Computed values

Formula & Case & Functional & Remark & Result \\
\hline
gaseous AlH2F & partial pressure 10 Pa in 100 Pa of N2 & unimolecular rate theory on PBE0-D3(BJ) & the same calculation in ωB97M-V missed its lab check on main-group rates & lg(k/s⁻¹) at 100 °C, total for one-step unimolecular decomposition -32.4; lg(k/s⁻¹) at 200 °C, total for one-step unimolecular decomposition -23.1; lg(k/s⁻¹) at 300 °C, total for one-step unimolecular decomposition -17.0; lg(k/s⁻¹) at 400 °C, total for one-step unimolecular decomposition -12.8 \\
gaseous Al(CH3CH2CH2CH2)(CH3)2 & partial pressure 10 Pa in 100 Pa of N2 & unimolecular rate theory on ωB97M-V//PBE0-D3(BJ) & this method missed its lab check on main-group rates & lg(k/s⁻¹) at 100 °C, total for one-step unimolecular decomposition -4.3; lg(k/s⁻¹) at 200 °C, total for one-step unimolecular decomposition -0.6; lg(k/s⁻¹) at 300 °C, total for one-step unimolecular decomposition 1.9; lg(k/s⁻¹) at 400 °C, total for one-step unimolecular decomposition 3.6; temperature at which the total single-step unimolecular decomposition rate constant reaches 0.01 s⁻¹ 155 °C \\
gaseous SiH3N(CH3)2 & 10 Pa in 100 Pa of N2 & unimolecular rate theory on CCSD(T)//PBE0-D3(BJ) & the same calculation in ωB97M-V missed its lab check on main-group rates & lg(k/s⁻¹) at 100 °C, total for one-step unimolecular decomposition -22.7; lg(k/s⁻¹) at 200 °C, total for one-step unimolecular decomposition -15.0; lg(k/s⁻¹) at 300 °C, total for one-step unimolecular decomposition -10.0; lg(k/s⁻¹) at 400 °C, total for one-step unimolecular decomposition -6.5; temperature at which the total single-step unimolecular decomposition rate constant reaches 0.01 s⁻¹ 580 °C \\
gaseous Al(dmap)Cl2 & 10 Pa in 100 Pa of N2, dmap: 1-dimethylamino-2-propoxide & unimolecular rate theory on ωB97M-V//PBE0-D3(BJ) & this method missed its lab check on main-group rates & lg(k/s⁻¹) at 100 °C, total for one-step unimolecular decomposition -22.5; lg(k/s⁻¹) at 200 °C, total for one-step unimolecular decomposition -14.2; lg(k/s⁻¹) at 300 °C, total for one-step unimolecular decomposition -8.9; lg(k/s⁻¹) at 400 °C, total for one-step unimolecular decomposition -5.4; temperature at which the total single-step unimolecular decomposition rate constant reaches 0.01 s⁻¹ 520 °C \\
gaseous AlH2Cl & 10 Pa in 100 Pa of N2 & unimolecular rate theory on ωB97M-V//PBE0-D3(BJ) & this method missed its lab check on main-group rates & lg(k/s⁻¹) at 100 °C, total for one-step unimolecular decomposition -30.2; lg(k/s⁻¹) at 200 °C, total for one-step unimolecular decomposition -21.4; lg(k/s⁻¹) at 300 °C, total for one-step unimolecular decomposition -15.7; lg(k/s⁻¹) at 400 °C, total for one-step unimolecular decomposition -11.8 \\
gaseous Al(N(CH3)2)2(CH3) & partial pressure 10 Pa in 100 Pa of N2 & unimolecular rate theory on CCSD(T)//PBE0-D3(BJ) & the same calculation in ωB97M-V missed its lab check on main-group rates & lg(k/s⁻¹) at 100 °C, total for one-step unimolecular decomposition -12.3; lg(k/s⁻¹) at 200 °C, total for one-step unimolecular decomposition -7.0; lg(k/s⁻¹) at 300 °C, total for one-step unimolecular decomposition -3.5; lg(k/s⁻¹) at 400 °C, total for one-step unimolecular decomposition -1.0; temperature at which the total single-step unimolecular decomposition rate constant reaches 0.01 s⁻¹ 355 °C \\
gaseous Al(dmap)(CH3)2 & 10 Pa in 100 Pa of N2, dmap: 1-dimethylamino-2-propoxide & unimolecular rate theory on CCSD(T)//PBE0-D3(BJ) & the same calculation in ωB97M-V missed its lab check on main-group rates & lg(k/s⁻¹) at 100 °C, total for one-step unimolecular decomposition -22.3; lg(k/s⁻¹) at 200 °C, total for one-step unimolecular decomposition -14.9; lg(k/s⁻¹) at 300 °C, total for one-step unimolecular decomposition -9.8; lg(k/s⁻¹) at 400 °C, total for one-step unimolecular decomposition -5.9; temperature at which the total single-step unimolecular decomposition rate constant reaches 0.01 s⁻¹ 525 °C \\
gaseous Al(C2H5)2Cl & partial pressure 10 Pa in 100 Pa of N2 & unimolecular rate theory on ωB97M(2)//PBE0-D3(BJ) & the same calculation in ωB97M-V missed its lab check on main-group rates & lg(k/s⁻¹) at 100 °C, total for one-step unimolecular decomposition -7.9; lg(k/s⁻¹) at 200 °C, total for one-step unimolecular decomposition -3.5; lg(k/s⁻¹) at 300 °C, total for one-step unimolecular decomposition -0.6; lg(k/s⁻¹) at 400 °C, total for one-step unimolecular decomposition 1.5; temperature at which the total single-step unimolecular decomposition rate constant reaches 0.01 s⁻¹ 245 °C \\